gas-phase oxidative addition WCp2 + CH4 → WH(CH3)Cp2 / PBE0-D3(BJ)//ωB97X-D3(BJ) (remark: the same calculation in ωB97M-V missed its lab check on activation energies; DFT didn't confirm the whole path; strong spin-orbit coupling is left out) / singlet TS enthalpy at 298 K with respect to the isolated reactants (step 2 of 2): 28.5 kJ mol⁻¹
O-vacancy defect near the interface of an amorphous SiO2 film on amorphous InGaZnO4, depth in a-SiO2 = 0.3 Å, relative to interface 1 / HISS (remark: one site in one model; one charge is only metastable; a nearby site is lower; a lower state of another sort isn't counted; the same calculation in HSE06 missed its lab check) / E_t − E_v (+2/+1), a-InGaZnO4: 3.62 eV
amorphous In-Ga-Zn oxide (In:Ga:Zn = 4:2:3), O atom (bonded to 2 In and 1 Ga; 3.09 Å from the defect) at an O vacancy holding one H (charge -1; as H on metal; the missing O was bonded to 2 In and 1 Ga; nearest metals In at 1.9 Å, In at 2.1 Å, Ga at 2.9 Å, In at 3.1 Å and Ga at 3.2 Å) / HSE06 on r2SCAN geometries (remark: such values missed their lab check; a learned potential made the glass; it may ionize in a larger cell; metals trap two of the electrons, and in HSE06 such forms are almost never as stable as charge +1; includes a lasting rearrangement of the glass) / NQCC C_Q for ¹⁷O: 5.47 MHz
B2 rhodium aluminide in Pm-3m, cubic / GGA-PBEsol (remark: not checked against measurements) / spin-summed Fermi surface area: 18.1 Å⁻² / v_F (Fermi-surface average): 8.38 ×10⁵ m/s / DOS at E_F: 0.232 states/(eV atom)
one Ne atom on free-standing monolayer h-BN with a ten-atom hole (two fused rings) whose 8 rim atoms each carry one H, the relaxed defect's two sides differ, and one is called the upper / HSE06-D3(BJ) on r2SCAN+rVV10 geometries (remark: r2SCAN+rVV10 missed its lab check on the few such cases measured) / adsorption energy (in its physisorption well on the upper side, negative if bound): -0.026 eV
originally bare (10-10) face of wurtzite-type ZnO after uptake of 0.7 HBr molecules per square nanometer, reaction HBr(g) → HBr(surface, split or whole), periodic surface cell, 1.34 nm² in area / HSE06//r2SCAN+rVV10 (remark: not checked against measurements) / ΔE_r averaged over coverage from 0 to this value: -2.20 eV
rutile germania, B_i migration, path: the lowest for long-range travel along one line, charge +3 / r²SCAN (remark: not checked against measurements) / lowest principal component of the activation elastic dipole tensor, transition state minus the orientation average of the ground state (positive if the crystal expands): -3.3 eV / ΔP_2 (ΔP_1 ≤ ΔP_2 ≤ ΔP_3), principal values of the saddle-point elastic dipole minus the orientation-averaged ground-state dipole, positive = expansive: -1.9 eV / highest principal value of the activation elastic dipole tensor (saddle point minus orientation-averaged ground state, positive for expansion): 9.8 eV
otherwise clean Si0.25Ge0.75(001)(2×1), reaction H* + H* → H2(g) (recombinative desorption) at the two atoms of one dimer (Si-H and Si-H), slab model with a 2.51 nm² lateral cell / r2SCAN+rVV10 (remark: this method missed its lab check on barriers; one random arrangement of the alloy) / energy barrier: 2.46 eV / energy barrier of the reverse surface reaction, from adsorbed products: 0.48 eV
gas-phase ligand-exchange reaction TaF5 + Al(CH3)3 → Ta(CH3)F4 + Al(CH3)2F / transition-state theory with Eckart tunneling on ωB97M-V//ωB97X-D3(BJ) (remark: not checked against measurements; in ωB97M-V at 300 °C it's limited by collisions, so only an upper bound; overstated, as the saddle lies below the reactants) / base-10 logarithm of the high-pressure-limit probability of reaction per collision at 100 °C: 0.0 / base-10 logarithm of the high-pressure-limit probability of reaction per collision at 200 °C: 0.0 / base-10 logarithm of the high-pressure-limit probability of reaction per collision at 300 °C: 0.0 / base-10 logarithm of the high-pressure-limit probability of reaction per collision at 400 °C: -0.1
gaseous Ag(PF3), name: (trifluorophosphine)silver / ωB97X-D3(BJ) / zero-point energy: 0.246 eV / harmonic wavenumber of the lowest-frequency vibration: 52 1/cm / highest harmonic frequency: 883 1/cm
Si(100)-(2×1), with one H on each dimer atom, carrying the product of MoO2Br2 → MoOBr2(H)* + O* (with what it took from the surface in brackets), H2 adsorbed, 1.18 nm² of surface per supercell / optB88-vdW//r2SCAN+rVV10 (remark: not checked against measurements) / energy of molecular adsorption, with negative values meaning bound: -0.08 eV
an antiparallel bilayer of GaSe-type AlS on H-MoTe2 midway between AbA BaaB and AbA CbbC stacking, sites lettered from the bottom, anions in capitals, strained to a common lattice / HSE06-D3(BJ) on r2SCAN+rVV10 geometries (remark: not checked against measurements; sensitive to the layer spacing, which this method didn't relax) / energy relative to AbA BaaB stacking: 28.54 meV per unit cell
isolated Ir(ads) on biaxially strained W(110) (ε = −3%, compressive) / GGA-PBEsol (remark: not checked against measurements) / lowest-barrier direction's hop activation energy: 0.957 eV
polar orthorhombic Hf0.25Zr0.75O2 (space group Pca2₁), σ = 0, Zr24Hf8O64 SQS (one configuration), homogeneous P reversal through P4_2/nmc / GGA-PBEsol (remark: not checked against measurements) / switching barrier E_b: 49.9 meV per formula unit / P_s along c (ΔP/2): 54.4 μC/cm²
F interstitial defect in amorphous InGaZnO4, fluoride site at q = -1, F–Zn bond lengths 2.07, 2.10 and 2.11 Å, E_F at the CBM, referenced to ½F2 / HSE06 (relaxed in HSE06) (remark: a learned potential made the glass; not checked against measurements; one site in one model; includes a lasting rearrangement of the glass) / defect formation energy, q = -1: -3.16 eV
amorphous In-Ga-Zn oxide (In:Ga:Zn = 1:3:6), O atom (bonded to 1 Ga and 3 Zn; 2.79 Å from the defect) at an O vacancy holding two H (charge +2; as one H on metal and a hydroxyl; the missing O was bonded to 1 Ga and 3 Zn; nearest metals Ga at 1.7 Å, Zn at 2.0 Å, Zn at 2.1 Å, Zn at 2.4 Å and Ga at 3.3 Å) / LAK on r2SCAN geometries (remark: such values missed their lab check; a learned potential made the glass; includes a lasting rearrangement of the glass) / NQCC C_Q for ¹⁷O: -2.12 MHz
reaction Co(CO)* → Co* + CO* on Si-terminated CoSi2(111) precovered with 16.1 Si per nm², slab area 1.12 × 10⁻¹⁴ cm² per cell / rev-vdW-DF2 (remark: this method puts whole depositions too far uphill) / reaction energy at infinite separation of the adsorbed species: 1.77 eV
Si-N bond breaking by H2O in the water-solvated Si(NH2)3-N(CH3)2 cluster model of SiCN, neat H₂O, associative path, 3 added explicit H₂O / r2SCAN-D4/SMD//B3LYP-D4 (remark: this method missed its lab check) / free energy of the pre-reaction complex with respect to the isolated reactants at 25 °C: -1.6 kJ mol⁻¹ / relative Gibbs energy of TS1 (Si-O formation, 25 °C, separated reactants taken as zero): 44.5 kJ mol⁻¹ / free energy ΔG of the reaction intermediate referenced to infinitely separated reactants (adduct, 25 °C): -19.3 kJ mol⁻¹ / Gibbs energy of the Si–N cleavage transition state (TS2) at 25 °C measured from the reactants at infinite separation: -16.7 kJ mol⁻¹ / relative free energy of the product complex (PC) at 25 °C, with the sum of the isolated reactants set to zero: -60.7 kJ mol⁻¹
initially clean RuAl(110) after adsorption of 12.0 Br atoms per nm², reaction HBr(g) → Br(surface) + 1/2 H2(g), periodic surface cell, 1.00 nm² in area / r2SCAN+rVV10 (remark: this method missed its lab check; a rebuilt layer, which a real surface needn't reach; r2SCAN+rVV10's magnetism here may be an artefact) / ΔE_r averaged over coverage from 0 to this value: -1.29 eV
amorphous In-Ga-Zn oxide (In:Ga:Zn = 1:1:2), O atom (neighbours Zn at 1.89 Å (which has 4 O), Zn at 1.98 Å (3 O), Zn at 2.05 Å (4 O), Zn at 2.27 Å (4 O); 2.54 Å from the defect) at an O vacancy holding two H (charge 0; as two H on metals; the missing O was bonded to 1 In and 3 Zn; nearest metals Zn at 1.8 Å, In at 2.1 Å, Zn at 2.1 Å, Zn at 2.6 Å and Zn at 3.5 Å) / r2SCAN ΔSCF (remark: not checked against measurements; a learned potential made the glass) / O 1s XPS binding energy shift vs. the mean over O atoms in the defect-free film: 0.15 eV
bare monoclinic HfO2(-111), one impact of a neutral 25 eV Cl atom, incident along the normal, aimed at a point 0.1 Å from the highest Hf atom, on a line that passes 1.69 Å from O at the top and 0.10 Å from Hf 0.9 Å below the top, slab at 0 K, depths below the host's highest atom, negative above it / r2SCAN molecular dynamics (remark: one trajectory, not a mean) / E_k(projectile) at t = 0.8 fs: 25.10 eV / E_k(projectile) at t = 6.2 fs: 25.23 eV / E_k(projectile) at t = 11.5 fs: 25.56 eV / E_k(projectile) at t = 16.8 fs: 25.81 eV / E_k(projectile) at t = 22.3 fs: 21.11 eV / E_k(projectile) at t = 28.5 fs: 0.27 eV
dissociative electron ionisation of an isolated CrF2 molecule giving neutral CrF, F⁺ and 2 outgoing electrons / PBE0-D3(BJ)//ωB97X-D3(BJ) (remark: not checked against measurements) / thermochemical reaction threshold ΔE(0 K): 22.40 eV
vacancy of Pb paired with a vacancy of O at the head-to-tail 90° domain wall on (101) in tetragonal PbTiO3, charge 0, defect at (0, 0, 0) and (-0.5, 0, -0.5) of the non-polar parent's cell, one defect per 89 Å² of wall / PBEsol on r2SCAN+rVV10 geometries (remark: not checked against measurements; a lower bound) / maximum cumulative energy rise as the domain wall passes the defect, easier direction: 0.272 eV / overall migration barrier of the domain wall past the defect in the harder direction: 0.276 eV / ΔE‡ for motion of the undefected domain wall, same area of wall: 0.047 eV
IrF4 (iridium tetrafluoride) in Fdd2, orthorhombic / rev-vdW-DF2 (remark: open d shells are described poorly without a U; only collinear orders in a small cell were searched) / net magnetic moment per f.u.: 1 μB / maximum on-site magnetic moment: 0.65 μB